titanium (P63/mmc, #194), free-standing (0001) slab, 0.7 nm thick,, number of atomic layers N = 3 / r²SCAN (remark: magnetic here, unlike the bulk, perhaps spuriously; functionals differ widely on its moments) / maximum atomic magnetic moment: 0.97 μB / minimum local magnetic moment (negative if antiparallel to the largest): -0.24 μB / sum of local magnetic moments per 3-atom cell: 1.70 μB